DFT results

R-3c Ni3C(01-12) on P-6m2 WC(11-20)
functional: r²SCAN+rVV10
work of separation: 4.57 J/m²
shortest distance across: 1.83 Å
contact potential: -0.244 eV

film of Pnma TiSi(110) on R3m GeTe(11-20)
functional: r²SCAN+rVV10
remark: this method failed a lab check: work of separation
work of separation: 1.37 J/m²

monolayer WS2 on Rh(100)
functional: r²SCAN+rVV10 with HSE06 band edges
remark: this method failed a lab check: a barrier's change between two contacts, against spectra
electron barrier: 0.969 eV
hole barrier: 1.10 eV

film of I4/mmm La2O2Te(102) on P6_3/mmc Li3P(10-10)
functional: r²SCAN+rVV10
work of separation: 0.890 J/m²
shortest distance across: 1.80 Å
interface dipole: 0.123 eV